DFT results

Formula  Space group  System  Method  Remark  Defect formation energy [eV]
ordered Ga₀.₅Al₂.₅N₂P  Cm, #8  neutral missing Al atom (VAl) (site 3 of 5), 24-atom cell, from the pure elements  r2SCAN  -  4.74
AuTi₃N₂  P6₃/mmc, #194  neutral missing Au atom (VAu), 48-atom cell, from the pure elements  r²SCAN+SOC  doubtful: it includes the strain energy of another functional's geometry  2.02
MoW₂TaAs₆  Cm, #8  neutral W on the As site (WAs) (next to 1 Mo and 3 W), 30-atom cell, from the pure elements  HSE06  doubtful: it includes the strain energy of another functional's geometry  3.30
Bi₂SbSe₃  P3̄m1, #164  neutral missing Sb atom (VSb), 36-atom cell, from the pure elements  rVV10  -  1.77
AgYMg₂  F4̄3m, #216  neutral Y on the Mg site (YMg) (next to 4 Mg and 4 Y), 32-atom cell, from the pure elements  r²SCAN+SOC  doubtful: it includes the strain energy of another functional's geometry  0.94
W₃Ta₂S₉Se  R3m, #160  neutral missing W atom (VW) (site 1 of 3), 45-atom cell, from the pure elements  PET-OMat-S (machine-learned potential)  doubtful: it includes the strain energy of another functional's geometry  4.77
PdRh₃Sr₂Ge₄  P4̄m2, #115  neutral missing Ge atom (VGe) (site 1 of 3), 30-atom cell, from the pure elements  PET-OMAD-S (machine-learned potential)  -  1.80
Au₃TlO₆  C2/m, #12  neutral interstitial Tl (Tlᵢ), 30-atom cell, from the pure elements  r²SCAN+D3(BJ)  -  2.35
Cu₁₁Sb₃  Pm, #6  neutral missing Cu atom (VCu) (site 4 of 11), 28-atom cell, Cu-rich  LDA  doubtful: it includes the strain energy of another functional's geometry  0.47
MgZn7O8  C2  neutral Zn vacancy (site 4 of 4), 32-atom cell, from the pure elements  MS0  doubtful: it includes the strain energy of another functional's geometry  5.58
Al₁₀Cu₂Pt₃  I4/mmm, #139  neutral missing Al atom (VAl) (next to 4 Cu), 30-atom cell, from the pure elements  r2SCAN  -  2.35
Ga6AlAs7  R3  neutral Ga vacancy (site 2 of 2), 42-atom cell, from the pure elements  PBEsol  doubtful  3.08
SnSi₂  P2/m, #10  neutral interstitial Sn (Snᵢ), 24-atom cell, Si-rich  PET-MAD-S 1.6 (machine-learned potential)  -  2.86
Au₂Ta₃  I4/mmm, #139  neutral missing Ta atom (VTa) (next to 2 Au and 12 Ta), 25-atom cell, Ta-rich  HSE06  doubtful: it includes the strain energy of another functional's geometry  3.46
Al₆CuPt₂  Immm, #71  neutral Pt on the Cu site (PtCu), 36-atom cell, from the pure elements  MACE-MPA-0 (machine-learned potential)  -  -2.11
AlCuNb  I4mm, #107  neutral H interstitial defect (Hᵢ), 27-atom cell, from the pure elements  PBEsol  -  -0.10
SnZn₅La₂  P2₁/m, #11  neutral interstitial La (Laᵢ), 32-atom cell, from the pure elements  OFR2  doubtful: it includes the strain energy of another functional's geometry  0.35
BaLi₂As₂  I4/mmm, #139  neutral missing Li atom (VLi), 45-atom cell, from the pure elements  r²SCAN+SOC  doubtful  1.46
ordered Cs₀.₇₅K₀.₂₅Cl  Cmmm, #65  neutral Cs on the K site (CsK), 32-atom cell, from the pure elements  AM05  doubtful: it includes the strain energy of another functional's geometry  -0.11
PtZrSe₂Te₂  P3̄m1, #164  neutral interstitial Te (Teᵢ), 24-atom cell, from the pure elements  HSE06  doubtful: it includes the strain energy of another functional's geometry  2.83
CrCo2Ge  Fm-3m  neutral Cr vacancy, 32-atom cell, from the pure elements  MACE-MPA-0 (machine-learned potential)  -  0.65
Sn₃Ta₂Se₁₀  P1̄, #2  neutral missing Ta atom (VTa), 30-atom cell, from the pure elements  PET-MAD-S 1.6 (machine-learned potential)  doubtful: it includes the strain energy of another functional's geometry  3.51
PdBaTe  P6₃/mmc, #194  neutral missing Ba atom (VBa), 24-atom cell, from the pure elements  LAK  doubtful: it includes the strain energy of another functional's geometry  3.16
Mg4Au2In  R-3m  neutral Mg vacancy (10-fold site), 28-atom cell, from the pure elements  LDA  doubtful: it includes the strain energy of another functional's geometry  1.08
Mo₅W₂Nb  I4/mmm, #139  neutral Nb on the W site (NbW), 32-atom cell, from the pure elements  SCAN+rVV10  doubtful: it includes the strain energy of another functional's geometry  -0.36
Ta₂Zr  Fd3̄m, #227  neutral Ta on the Zr site (TaZr), 24-atom cell, Zr-rich  r²SCAN-L  doubtful: it includes the strain energy of another functional's geometry  0.02
Zn₆STe₅  Pm, #6  neutral missing Te atom (VTe) (site 2 of 5), 24-atom cell, from the pure elements  PBEsol  -  3.07
PtCaSr  F4̄3m, #216  neutral missing Pt atom (VPt), 48-atom cell, from the pure elements  PET-OMat-S (machine-learned potential)  -  2.33
In₆NP₃As₂  Cm, #8  neutral N on the P site (NP) (site 2 of 3), 36-atom cell, from the pure elements  r²SCAN+D3(BJ)-ATM  -  1.32
Ta3VN4  P-6m2  neutral V-on-Ta antisite (site 2 of 2), 32-atom cell, from the pure elements  PBEsol  -  0.10
CaMg3Al8  P3m1  neutral Al vacancy (site 4 of 4), 36-atom cell, from the pure elements  PBEsol+D3(BJ)  doubtful: it includes the strain energy of another functional's geometry  0.87
InBa₃Se₄Cl  I4/mcm, #140  neutral missing Cl atom (VCl), 36-atom cell, from the pure elements  PBEsol+D3  doubtful: it includes the strain energy of another functional's geometry  4.61